| crystal | space group | system | theory | remark | result |
|---|---|---|---|---|---|
| PbSiCSn | R3m | on the lattice of GeSiCSn | PBE | - | N(E) within ~0.2 eV of E$_F$ 0.288 states/eV per atom |
| ordered In$_{0.5}$Ga$_{0.5}$Sb | Cm | - | revPBE | - | N(E) within ~0.2 eV of E$_F$ 0.403 states/eV per atom; mean Fermi velocity ⟨v$_F$⟩ 8.993 10⁵ m/s |
| ordered Hf$_{0.6}$Ti$_{0.4}$N | C2/m | - | r2SCAN | - | N(E) within ~0.2 eV of E$_F$ 0.385 states/eV per atom |
| PdS (palladium sulfide) | P6$_3$/mmc | - | LAK | - | N(E) within ~0.2 eV of E$_F$ 0.548 states/eV per atom; mean Fermi velocity ⟨v$_F$⟩ 3.352 10⁵ m/s |
| FePtB$_2$ (iron platinum boride) | Imma | cell parameters taken from FeNiB$_2$ | PBE | - | N(E) within ~0.2 eV of E$_F$ 0.488 states/eV per atom; spin polarisation in the vicinity of the Fermi level -35.18 %; largest local magnetic moment (spin contribution) 0.519 μB |
| Pd-Cu-Au-Sn compound PdCuAuSn | F$\bar{4}$3m | external pressure of 5 GPa | PBEsol | - | N(E) within ~0.2 eV of E$_F$ 0.344 states/eV per atom; mean Fermi velocity ⟨v$_F$⟩ 9.624 10⁵ m/s |
| Li-Al-Bi compound Li$_3$Al$_2$Bi$_2$ | C2/m | +2% biaxial strain parallel to (010), zero out-of-plane strain | PBE | - | N(E) within ~0.2 eV of E$_F$ 0.235 states/eV per atom |
| Ni3Au | Pm-3m | - | r2SCAN | - | N(E) within ~0.2 eV of E$_F$ 1.375 states/eV per atom; mean Fermi velocity ⟨v$_F$⟩ 2.566 10⁵ m/s; spin polarisation in the vicinity of the Fermi level -78.60 %; Hill-averaged shear modulus G$_H$ 71.35 GPa; Young's modulus (Voigt–Reuss–Hill average) 191.1 GPa; elastic constant C$_{11}$ 259.9 GPa |
| Fe-Co-Pt-Ni compound FeCoPtNi | Pmmm | uniaxial [001] strain of +1.6% | rSCAN | - | N(E) within ~0.2 eV of E$_F$ 0.481 states/eV per atom; spin polarisation in the vicinity of the Fermi level -38.40 %; largest local magnetic moment (spin contribution) 3.120 μB |
| CaSrNb$_2$O$_6$ (calcium strontium niobium oxide) | P4/mmm | - | PBE | - | N(E) within ~0.2 eV of E$_F$ 0.240 states/eV per atom |
| CuSnO$_2$ (copper tin oxide) | - | ultrathin sheet, +1.5% in-plane biaxial strain | LDA | doubtful: the average over energy may be far from the value at the Fermi level itself, and can even change the other way | N(E) within ~0.2 eV of E$_F$ 0.279 states/eV per atom |
| CoAl | P213 | - | PBEsol | - | N(E) within ~0.2 eV of E$_F$ 0.775 states/eV per atom |